First-principles data

Task: estimate the r2SCAN result for ZrPtCuIn [F-43m].
Answer: volume 17.2 A^3/atom

Q: What does r2SCAN give for YbAg<sub>3</sub>Al<sub>2</sub> [Cmmm]?
A: The reflectance at 450 nm is 50 %, the reflectance at 550 nm is 54 %, the reflectance at 633 nm is 57 % and the reflectance at 650 nm is 58 %.

Task: estimate the r2SCAN result for Ba<sub>2</sub>LuNpO<sub>6</sub> [Fm-3m].
Answer: electron density-of-states effective mass 27 m0, N<sub>C</sub> (300 K) 3.5e+21 cm^-3, separation between the lowest conduction band and the next one of the same spin 0.00 eV, valence-band hole effective mass 5.0 m0, hole density-of-states effective mass 5.0 m0 and effective valence band density of states (300 K) 2.8e+20 cm^-3

Q: What does r2SCAN give for CaYPd<sub>2</sub> [P4/mmm]?
A: The bulk modulus B<sub>0</sub> is 79 GPa.

Q: What does r2SCAN+rVV10 shifted to the HSE06 gap give for KInSbH [R3m]?
A: The long-wavelength refractive index is 2.74, the high-frequency dielectric constant is 7.53, the 589 nm refractive index is 3.12, the birefringence Δn at long wavelengths is 0.537, the double refraction for 589 nm light is 0.720 and the direct absorption edge (α = 1 μm⁻¹) is 1.56 eV.

Task: estimate the r2SCAN result for the 99Ru Mössbauer spectrum of La<sub>2</sub>Ru<sub>3</sub>Ge [R-3m].
Answer: δ<sub>IS</sub> (Ru, rel. to Ru metal) -0.25 mm/s, quadrupolar coupling constant at the Ru nucleus -0.63 mm/s, electric field gradient V<sub>zz</sub> at Ru -8.13 ×10²¹ V/m² and EFG asymmetry parameter η at the Ru site 0.76

Q: What does r2SCAN shifted to the HSE06 gap give for NaAg2GaF6 [P21/c]?
A: The direct absorption edge (α = 1 μm⁻¹) is 4.81 eV, the calculated absorption onset relative to the band gap is 0.70 eV, the direct absorption edge (α = 10 μm⁻¹) is 7.13 eV, the direct-transition absorption coefficient α(589 nm) is 0.00 per μm and the theoretical maximum power conversion efficiency of a 0.5 μm thick solar cell from direct absorption is 0.0 %.

Task: estimate the r2SCAN+rVV10 result for KRh<sub>2</sub>Se<sub>4</sub> [P2/m].
Answer: ρλ figure of merit along the worst transport axis 94.8 ×10⁻¹⁶ Ω m²